Simulation summary

Task: estimate the r2SCAN+rVV10 result for HfCp(NMe2)3 adsorbed on bare C54-TiSi2(001) (coverage 0.64 per nm², intact) (remark: partly dissociated, with a bond stretched by over 18%; the thin slab distorts; the surface is metastable, as it has a lower form).
Answer: shortest bond from adsorbate Hf to surface Si 2.78 Å, shortest bond from adsorbate C to surface Ti 2.43 Å, shortest bond from adsorbate N to surface Ti 2.19 Å, largest change in Hf-C bond length on adsorption 1.521 Å, largest change in Hf-N bond length on adsorption 0.252 Å and largest change in C-N bond length on adsorption 0.036 Å

Q: What does rev-vdW-DF2 give for Hf(N(CH3)2)Cp adsorbed on Si-terminated HfSi(210) (axes b < c < a)?
A: The shortest bond from adsorbate Hf to surface Si is 2.58 Å, the shortest bond from adsorbate Hf to surface Hf is 3.10 Å, the shortest bond from adsorbate N to surface Hf is 2.33 Å, the Hf-N bond length within the adsorbate is 2.22 Å, the C-N bond length within the adsorbate is 1.48 Å and the longest Hf-C bond length within the adsorbate is 2.52 Å.